Computed values

Calculations on the dilute limit of Li doping in Zr6N5 in C2/m with r2SCAN meta-GGA yield a solution enthalpy ΔH_sol of lithium of 1.11 eV, a dissolution energy of lithium at saturation of 1.11 eV and a V(cell with one Li solute) − V(pristine cell) of -2.4 Å^3.